platinum (Pt) [Fm-3m], niobium on a platinum site at a coherent twin boundary (CTB) on (111) | r²SCAN (remark: not checked against measurements; the reference site may not be converged) | E_seg at the site nearest the fault plane, negative for binding: -0.049 eV
niobium mononitride (NbN) [P-6m2], In diffusion via vacancies, on Nb's site, paired with a vacancy of Nb | r²SCAN (remark: this method missed its lab check) | Q at fixed vacancy concentration: 2.56 eV
zircon-type ZrSiO4, substitutional N impurity at the O site (N(O)), net spin 1 μB at charge +2 and 0 μB at charge +1, in a metastable form at charge +2 | DD-r²SCAN (remark: one charge is never the lowest (negative U); the same atoms are lower as another defect; such values missed their lab check) | vertical optical emission energy, conduction band to defect, charge +2 before capture: 4.47 eV | vertical optical ionization energy, electron to the conduction band, initial charge state +1: 7.42 eV | vertical transition energy for radiative hole capture, initial charge state +1: 0.26 eV | vertical photoionisation energy for hole release from charge state +2: 3.21 eV
carbon (C) [Fd-3m], substitutional Cr (Cr(C)), charge 0, spin 1, about Td symmetry, nucleus: C with 4 C at 1.54 to 1.55 Å, 4.38 Å from the atom with the most spin, mean of 12 alike | HSE | isotropic ¹³C hyperfine coupling constant: 0.27 MHz | ¹³C anisotropic hyperfine parameter b (A∥ = a + 2b): 0.22 MHz | atomic spin population (Voronoi partitioning): 0.000 electrons
hafnon (hafnium orthosilicate), interstitial H atom adjacent to a substitutional F impurity at the O site (H(i)–F(O)), charge +1, spin 1/2, about C1 symmetry, nucleus: Si with 3 O at 1.60 to 1.61 Å and 1 F at 1.70 Å, 1.98 Å from the atom with the most spin | PBEsol on HSE06 geometries (remark: this charge is never the stable one; the isotropic part lacks core polarization) | isotropic HFCC of ²⁹Si: 7.59 MHz | silicon-29 dipolar hyperfine coupling constant (A∥ − A_iso)/2: -3.99 MHz
H migration toward the Co/Si-terminated (110) face of CoSi2 from just beneath it, the most weakly bound atom of an adsorbed layer of 9.9 H atoms/nm² (8 per cell), with the others left on the surface, from its most stable site up to 2.15 Å deep to that on the surface, no tunneling | BEEF-vdW + harmonic transition-state theory on rescaled rev-vdW-DF2 geometries and vibrations (remark: not checked against measurements; rough, as the saddle is mainly a motion of other atoms; the saddle leads to a state with another adatom moved) | log₁₀ k (T = 200 °C, k in s⁻¹): 11.9 | log₁₀ k (T = 300 °C, k in s⁻¹): 12.2 | log₁₀ k (T = 400 °C, k in s⁻¹): 12.3
the reaction CH3CH2OH* → CH3CH2O* + H* on Ru(0001) precovered with 11.8 F per nm², 1.02 nm² cell | RPBE//rev-vdW-DF2 (remark: not checked against measurements) | energy of reaction with all species adsorbed separately: 1.37 eV
copper (Cu) [Fm-3m], random distribution of Zr on the Cu sublattice, 5.8 per 100 lattice sites | GGA-PBEsol | typical Zr–Zr nearest-neighbor distance: 3.34 Å | typical shortest Zr–Cu distance for each Zr atom: 2.59 Å | typical Cu–Cu nearest-neighbor distance: 2.47 Å
bare (111) surface of cubic bixbyite In2O3, O atom (bonded to H and C, and to In of the surface; donating an H bond to O) of intact adsorbed EtOH, coverage 0.56 per nm² | r²SCAN ΔSCF on r²SCAN+rVV10 geometries (remark: not checked against measurements) | O 1s XPS binding-energy shift relative to O bonded to H and C in gaseous ethanol: -0.71 eV | initial-state part of the O 1s shift (relative to O bonded to H and C in gaseous EtOH): 1.41 eV | final-state (screening) part of the O 1s shift (relative to O bonded to H and C in gaseous EtOH): -2.12 eV
HCOO* on (CH3)3CN-precovered Mo(110), 2.9 (CH3)3CN nm⁻², 1.75 nm² cell | rev-vdW-DF2 | total net Bader charge summed over the adsorbate atoms: -1.35 e | adsorption-induced work function shift Δφ: 0.02 eV | highest harmonic wavenumber of the adsorbate: 3027 cm-1
α-quartz SiO2 [P3221], Zr on Si's site next to interstitial H, net spin 1 μB at charge 0 and 0 μB at charge -1, in a metastable form at charge 0 | HSE (remark: one charge is never the lowest (negative U); the carrier moves to other atoms on the way, and a lower barrier may exist; one vibration describes it poorly; such barriers missed their lab check, and real ones can be far lower) | classical hole trapping barrier from configuration-coordinate potential energy curves, defect charge -1 before capture: 1.28 eV | Marcus barrier height for hole trapping at the defect with charge -1: 0.17 eV
non-crystalline In-Zn oxide of metal composition In:Zn = 5:1, Zn atom (bonded to 4 O; 3.32 Å from the defect) at an O vacancy holding one H (charge +1; as H on metal; the missing O was bonded to 3 In and 1 Zn; nearest metals In at 2.1 Å, In at 2.2 Å, In at 2.6 Å, Zn at 3.3 Å and In at 3.4 Å) | HSE06 on r²SCAN geometries (remark: such values missed their lab check; a learned potential made the glass) | ⁶⁷Zn quadrupole coupling constant (C_Q): 36.7 MHz
trimolybdenum silicide (Mo3Si) [Pm-3n], vanadium diffusion via vacancies, on Mo's site, paired with a vacancy of Mo, rich limits set by the pure elements or spontaneous vacancies, ignoring other compounds | PBEsol on r²SCAN geometries (remark: the same calculation in r2SCAN missed its lab check; diffusion in real samples may be far faster) | diffusion activation energy at the equilibrium vacancy concentration under Mo-rich conditions: 5.34 eV | diffusion activation energy at the equilibrium vacancy concentration under Si-rich conditions: 4.84 eV
Ga dangling bond (backed by two As and one O) with Si in place of the Ga near the interface of Al2O3 on Ga-terminated GaAs(001), 0.5 Å into the GaAs from interface 2, the lower cation-terminated (001) face of GaAs against Al2O3 | HSE (remark: one site in one model) | M_tot (spin) for charge state +2: 0.00 Bohr magnetons | Si–O bond length, the shortest bond of the Si atom, in charge state +2: 1.601 Å | IAO charge on the silicon atom (q = +2): 0.93 e
clean AlN(000-1) with a 2×2 Al-adatom reconstruction, reaction N2H4(g) → N2H3* + H* (dissociative adsorption; N2H3 goes to the Al adatom and H to the N rest atom) at an adatom and the nearest rest atom (bare Al and bare N), 1.00 nm² cell | rev-vdW-DF2//r²SCAN+rVV10 (remark: r2SCAN+rVV10 missed its lab check on barriers) | activation barrier relative to the adsorbed state: 0.46 eV | transition state energy with respect to the isolated reactants: -1.56 eV | E_a,rev: 1.37 eV
amorphous In-Zn oxide (In:Zn = 1:5), O atom (bonded to 1 In and 3 Zn; to 2 In and 2 Zn without the defect; 3.94 Å from the defect) at interstitial H (charge -1; as H on metal; nearest metals Zn at 1.7 Å, In at 1.9 Å, In at 2.8 Å, Zn at 2.8 Å and Zn at 2.9 Å) | LAK on r²SCAN geometries (remark: such values missed their lab check; a learned potential made the glass; usually not the lowest form at this charge) | ¹⁷O C_Q: -1.18 MHz
a shorted capacitor of polar (Pca21) Hf0.5Zr0.5O2 (001) between O-ended RuO2(100) electrodes, 8 cation planes thick, ordered alloy, rutile RuO2 strained to fit the film, abrupt single-domain model, polarization counted from cubic fluorite, with 1/2 O removed and 1/2 F added for each outermost cation at its top interface, polarized away from the top interface, planes counted from the interface that the polarization points away from | r²SCAN+rVV10 (remark: not checked against measurements) | out-of-plane polar off-centering of cations relative to anions in cation plane 2: 0.19 Å | out-of-plane polar off-centering of cations relative to anions in cation plane 3: 0.22 Å | out-of-plane polar off-centering of cations relative to anions in cation plane 4: 0.23 Å | out-of-plane polar off-centering of cations relative to anions in cation plane 5: 0.23 Å | out-of-plane polar off-centering of cations relative to anions in cation plane 6: 0.22 Å | out-of-plane polar off-centering of cations relative to anions in cation plane 7: 0.21 Å
4H-carborundum [P63mc], substitutional Ti impurity at the Si site adjacent to a substitutional Mg impurity at the Si site (Ti(Si)–Mg(Si)), 4H polytype, charge 0, spin 1, on the quasi-cubic site of Si and the quasi-cubic site of Si, about C1 symmetry, nucleus: Si with 4 C at 1.84 to 1.88 Å, 3.78 Å from the atom with the most spin | PBEsol on HSE06 geometries (remark: the ground state is unsure) | atomic spin population (Voronoi partitioning): 0.005 electrons
splitting of surface-bound SiH4 into adsorbed SiH3 and one hydrogen adatom on the silicon-terminated (111) face of NiSi2 precovered with 15.6 nickel atoms per square nanometer, 1.15 nm² cell | harmonic transition-state theory on RPBE//rev-vdW-DF2 | log10 k_f(200 °C) in s⁻¹: 11.4 | log10 k_f(300 °C) in s⁻¹: 11.6 | log10 k_f(400 °C) in s⁻¹: 11.7 | base-10 logarithm of the per-site reverse rate constant in s⁻¹ at 300 °C and unit coverages: 11.5 | reactive sticking coefficient at 300 °C (log10): 0.0
hydrogenated a-SiC containing 42 atom % H (Si40C44H60 supercell), reaction Si-C + HBr → Si-Br + H-C of one molecule with one Si-C bond, at one 1.88 Å bond picked as typical, with the attacked Si bonded to 3 C and 1 Si, and the leaving C to 2 H and 2 Si at angles of 101°, 113° and 116° to the bond, in the product | r²SCAN+rVV10 (remark: the glass is a bond-switching model) | q_Bader(attacked Si): 1.79 e | net atomic charge of the leaving C from Bader analysis: -0.72 e | Bader charge of the molecule-derived Br: -0.66 e | transferred-H Bader charge: 0.04 e
fluorinated alpha-phase Al2O3(1-102) carrying 8.2 on-top F and 8.2 bridging F per nm², etch step *AlF + *O + HF(g) + HF(g) → *AlF-F + *O-H + HF(g), where F is shared with Al (HF splitting its H-F bond over AlF and O, with a second HF as the proton's relay), at a site with one Al that starts bonded to O at 1.83, O at 1.85, O at 1.88, O at 1.94, O at 2.00 and F at 1.93 Å, 1.22 nm² cell | RPBE//r²SCAN+rVV10 (remark: not checked against measurements; a barrierless path may exist; a higher saddle may lie on the way; the barrier may be largely the molecule's release from another site; the saddle covers only a later part of the step; the surface is metastable, as it has a lower form) | activation barrier relative to the adsorbed reactants: 2.15 eV | barrier height relative to the separated reactants: 0.90 eV
the first transition state in the aqueous cleavage of the Al-N bond of AlF2(H2O)-NHAl(OH)2(H2O) (a cluster model of AlN) by HF, 3 further explicit waters, etchant at 1 mol/L, a path on which the metal first binds the new group; at this point: Al-F forms | B3LYP-D4/C-PCM | r(Al–N_leaving): 1.885 Å | imag. freq. (abs. value): 98 cm-1 | length of the partially formed Al-F bond: 2.730 Å | attack angle relative to the bond to the leaving group: 78 °
non-crystalline In-Zn oxide of metal composition In:Zn = 1:1, O atom (bonded to 1 In and 3 Zn; 3.59 Å from the defect) at an O vacancy (charge +2; the missing O was bonded to 1 In and 2 Zn; nearest metals Zn at 2.0 Å, Zn at 2.1 Å, In at 2.2 Å, Zn at 3.4 Å and Zn at 3.6 Å) | LAK on r²SCAN geometries (remark: such values missed their lab check; a learned potential made the glass) | ¹⁷O C_Q: 3.15 MHz
TiSi2O6 (amorphous), one H2O molecule | PBE0-D3(BJ) on r²SCAN+rVV10 geometries (remark: not checked against measurements; a learned potential made the glass) | dissolution energy at the most favourable site (referenced to the free gas, negative for binding, 5-cell median): -1.03 eV